{"compound": "half-Heusler NbCoSb", "method": "r2SCAN", "bulk modulus [GPa]": 168}
{"compound": "calcium lanthanum zirconium selenide (CaLa2ZrSe6)", "space_group": "No. 14", "method": "r2SCAN", "calculated band gap [eV]": 0.62}